Computed values

Task: estimate the r2SCAN result for hafnium-site tantalum neighboring the oxygen self-interstitial in ordered Hf0.5Zr0.5O2 (Pc) (polar orthorhombic phase, Hf and Zr in alternate (001) planes, charge +1, on the O site with 2 Zr at 2.04 to 2.16 Å and 1 Hf at 2.13 Å, atom: O with 1 O at 1.45 Å, 2 Zr at 2.10 to 2.14 Å and 1 Hf at 2.70 Å, part of the defect).
Answer: Bader charge of O (ground state) -0.70 e

Q: What does r2SCAN on r2SCAN+rVV10 geometries give for a surface O atom (bonded to 2 Zn, and to Sn of the adsorbate; 0.2 Å above the adsorbate-free surface's top heavy atom) beside the adsorbed product of the step O-Sn(OMe)3* + H2O → O-Sn(OH)(OMe)2* + MeOH (earlier: Sn(OMe)4 monomer binds at O-H and loses OMe as MeOH) on hydroxylated w-ZnO(0001) with a bridging OH coverage of 5.6 nm⁻² (adsorbed at an areal density of 0.92/nm²) (remark: the slab has an unscreened polarization field; the product may have lower forms)?
A: The Bader charge of O (ground state) is -1.25 e and the Bader charge of O (with the core hole, counting its charge) is -0.78 e.

Task: estimate the r2SCAN result for oxygen-site carbon neighboring potassium at an interstitial site in alpha-quartz SiO2 (in the q = -1 charge state).
Answer: Bader charge of O (one atom 4.8 Å from the defect's centre) -1.61 e and Bader charge of O (one atom 5.7 Å from the defect's centre) -1.61 e

Task: estimate the r2SCAN on r2SCAN+rVV10 geometries result for a surface O atom (bonded to 3 In, and to Si of the adsorbate; 0.2 Å above the adsorbate-free surface's top heavy atom) beside reacted SiH2Cl2 (split into ClH2Si (on O) and Cl (on In)) on bare (111) surface of cubic bixbyite In2O3 (adsorbed at an areal density of 0.56/nm²) (remark: other products may be lower).
Answer: Bader charge of O (ground state) -1.51 e and Bader charge of O (with the core hole, counting its charge) -0.91 e

Task: estimate the r2SCAN on r2SCAN+rVV10 geometries result for an O atom (in C4FeO4; bonded to C; 3.8 Å above the adsorbate-free surface's top heavy atom; one of 2 alike) of the adsorbed product of the step Fe(CO)5 → Fe(CO)4* + CO on hydroxylated α-Al2O3(0001), with 15.3 bridging OH per nm² (coverage 0.73 per nm²) (remark: the product may have lower forms).
Answer: Bader charge of O (ground state) -1.16 e and range of the initial-state O 1s shifts over the like atoms (highest less lowest) 0.07 eV

Task: estimate the r2SCAN on r2SCAN+rVV10 geometries result for an O atom (in C3NiO3; bonded to C; O-C 1.13 Å) of the adsorbed product of the step Ni(CO)4 → Ni(CO)3* + CO* on pristine Pt(111) (adsorbed at an areal density of 0.94/nm²) (remark: the program warned about the relaxation's electronic state; the product may have lower forms; a charge-transfer final state, so the main line may lie higher).
Answer: Bader charge of O (with the core hole, counting its charge) -0.70 e and adsorbate's gain of Bader electrons with the core hole (which overstates the charge transfer) 0.90

Q: What does r2SCAN on r2SCAN+rVV10 geometries give for an O atom (bonded to C; one of 3 alike) of intact adsorbed Co(CO)3(NO) on pristine Ir(111) (adsorbed at an areal density of 0.98/nm²) (remark: at best metastable, as a reacted form is lower)?
A: The Bader charge of O (ground state) is -1.12 e, the Bader charge of O (with the core hole, counting its charge) is -0.73 e and the adsorbate's gain of Bader electrons with the core hole (which overstates the charge transfer) is 0.90.

Q: What does r2SCAN give for C on O's site next to Zn on Ga's site in beta-Ga2O3 (C2/m) (charge +3, on the O site with 3 Ga at 1.84 to 1.94 Å and the Ga site with 4 O at 1.84 to 1.87 Å)?
A: The Bader charge of O (one atom 1.7 Å from the defect's centre) is -1.28 e, the Bader charge of O (one atom 1.8 Å from the defect's centre) is -1.29 e, the Bader charge of Ga (one atom 2.0 Å from the defect's centre) is 1.35 e, the Bader charge of O (one atom 2.5 Å from the defect's centre) is -1.27 e, the Bader charge of O (one atom 2.9 Å from the defect's centre) is -1.28 e and the Bader charge of O (one atom 3.0 Å from the defect's centre) is -1.30 e.

Q: What does r2SCAN give for hafnium-site calcium neighboring hafnium-site titanium in monoclinic HfO2 (in the q = -2 charge state)?
A: The Bader charge of O (one atom 0.8 Å from the defect's centre) is -1.17 e, the Bader charge of O (one atom 2.3 Å from the defect's centre) is -1.26 e, the Bader charge of O (one atom 2.4 Å from the defect's centre) is -1.25 e, the Bader charge of O (one atom 2.5 Å from the defect's centre) is -1.35 e, the Bader charge of O (one atom 3.0 Å from the defect's centre, the lower in value of 2 sorts there) is -1.34 e and the Bader charge of O (one atom 3.0 Å from the defect's centre, the higher in value of 2 sorts there) is -1.28 e.

Task: estimate the r2SCAN on r2SCAN+rVV10 geometries result for a surface O atom (bonded to Sn, and to Sn of the adsorbate; 0.1 Å above the adsorbate-free surface's top heavy atom) beside the adsorbed product of the step O-H* + O-Sn(NMe2)3* → (O)2Sn(NMe2)2* + HNMe2 (earlier: Sn(NMe2)4 binds at O-H and loses NMe2 as HNMe2) on hydroxylated rutile SnO2(110) with terminal OH groups at 4.7 per nm² and bridging OH groups at 4.7 per nm² (adsorbed at an areal density of 0.78/nm²) (remark: the product may have lower forms).
Answer: Bader charge of O (ground state) -1.20 e and Bader charge of O (with the core hole, counting its charge) -0.74 e

Q: What does r2SCAN on r2SCAN+rVV10 geometries give for an O atom (in C5H7CuO2; bonded to C and Cu) of the adsorbed product of the step Cu(acac)2 → Cu(acac)* + acac* on pristine Al(111) (adsorbed at an areal density of 0.91/nm²) (remark: the product may have lower forms)?
A: The Bader charge of O (ground state) is -1.21 e, the Bader charge of O (with the core hole, counting its charge) is -0.76 e and the adsorbate's gain of Bader electrons with the core hole (which overstates the charge transfer) is 0.92.

Task: estimate the r2SCAN on r2SCAN+rVV10 geometries result for an O atom (bonded to N of the surface) of reacted O3 (split into OH (with H from the slab, on Si), O (on Si) and O (on N)) on β-Si3N4(0001) with 6.0 Si-H and 6.0 NH per nm² (adsorbed at an areal density of 0.67/nm²) (remark: other products may be lower; less sure, as electrons probably drifted into a level that the hole pulls down).
Answer: Bader charge of O (with the core hole, counting its charge) -0.31 e and adsorbate's gain of Bader electrons with the core hole (which overstates the charge transfer) 0.86

Task: estimate the r2SCAN result for scandium-site zirconium neighboring an oxygen monovacancy in cubic Sc2O3 (Sc site (6 × O, 2.08–2.16 Å), q = -1) (remark: the vacancy's electrons may be shared out unevenly).
Answer: Bader charge of O (one atom 2.2 Å from the defect's centre) -1.40 e, Bader charge of O (one atom 2.3 Å from the defect's centre) -1.41 e, Bader charge of Sc (one atom 2.6 Å from the defect's centre) 1.89 e, Bader charge of O (one atom 2.6 Å from the defect's centre) -1.39 e, Bader charge of Sc (one atom 2.7 Å from the defect's centre) 1.78 e and Bader charge of O (one atom 2.8 Å from the defect's centre) -1.38 e